DFT results

According to ωB97M-V/C-PCM//B3LYP-D4, the aqueous-phase reaction Si(CH2CH2CF3)(OH)2-OSiH3 + HF breaking the Si-O bond (cluster model of a low-k film or silane monolayer) (plus 3 explicit H2O, etchant conc. 1 M, proceeding associatively) (remark: this method missed its lab check) has a Gibbs energy of the reactant complex relative to the separated reactants (25 °C) of 28.4 kJ/mol, a Gibbs energy of the first transition state relative to the separated reactants (Si-F forms and H transfer, 25 °C) of 71.2 kJ/mol, a Gibbs energy of the first intermediate relative to the separated reactants (adduct, 25 °C) of 63.8 kJ/mol, a Gibbs energy of the second intermediate relative to the separated reactants (adduct, 25 °C) of 48.3 kJ/mol and a Gibbs energy of the product complex relative to the separated reactants (25 °C) of 15.9 kJ/mol.
At the PBE0-D3(BJ)/SMD//B3LYP-D4 level, the aqueous cleavage of the Si-Si bond of SiH-Si at a corner of a ten-atom cage cut from silicon and capped with H, as on a (111) face (a cluster model of silicon) by water (helped by NH3) (direct reaction in 1 M etchant without forming an adduct, 3 extra explicit solvent waters) (remark: this method missed its lab check) shows a Gibbs energy of the reactant complex relative to the separated reactants (25 °C) of 22.9 kJ/mol, a Gibbs energy of the first transition state relative to the separated reactants (Si-O forms, Si-Si breaks and H transfer, 25 °C) of 75.5 kJ/mol, a Gibbs energy of the intermediate relative to the separated reactants (with the bond broken and a new group on the center, 25 °C) of 68.2 kJ/mol, a Gibbs energy of the second transition state relative to the separated reactants (H transfer, 25 °C) of 83.4 kJ/mol and a Gibbs energy of the product complex relative to the separated reactants (25 °C) of 1.2 kJ/mol.